DFT results

PBEsol predicts that cubic Na<sub>9</sub>AsTe<sub>3</sub> in Pm-3m (remark: doubtful) has an orientationally averaged effective hole mass (harmonic average) of 0.959 m0.
HSE06 predicts that orthorhombic Sc<sub>2</sub>O<sub>3</sub> (scandium oxide) in Pbca (remark: doubtful) has an orientationally averaged effective hole mass (harmonic average) of 1.280 m0.
WC gives tetragonal AgAlS<sub>2</sub> (silver aluminum sulfide) in P4<sub>2</sub>/m (remark: doubtful: it relaxed to a cell whose proportions differ from the given one's by over 8%) an orientationally averaged effective hole mass (harmonic average) of 0.700 m0, a G<sub>Hill</sub> of 6.43 GPa, an E<sub>Hill</sub> of 17.29 GPa, a second-order elastic constant C<sub>11</sub> of 27.01 GPa and a second-order elastic constant C<sub>12</sub> of 11.69 GPa.
rev-vdW-DF2 predicts that Sc3InAlN5 in R3m (at 2 GPa) has an orientationally averaged effective hole mass (harmonic average) of 0.602 m0.
SCAN+rVV10 gives orthorhombic C<sub>2</sub>Cl<sub>4</sub>N<sub>3</sub>P in Cmcm ((001) plane strained biaxially by +1%) an orientationally averaged effective hole mass (harmonic average) of 2.306 m0.
r2SCAN+rVV10+SOC gives tetragonal ordered Mg<sub>0.25</sub>Hg<sub>0.5</sub>Zn<sub>0.25</sub>Te in P-4m2 (uniaxial ε_[001] = +1%, ε<sub>⊥</sub> = 0) an orientationally averaged effective hole mass (harmonic average) of 0.103 m0.
r²SCAN gives tetragonal SnPb<sub>4</sub>S<sub>2</sub>Te<sub>3</sub> in I4mm (remark: doubtful: the gap is so narrow that the bands may be inverted) an orientationally averaged effective hole mass (harmonic average) of 0.252 m0.
revTPSS predicts that tetragonal CaIn<sub>2</sub>Te<sub>4</sub> (calcium indium telluride) in I422 has an orientationally averaged effective hole mass (harmonic average) of 0.269 m0.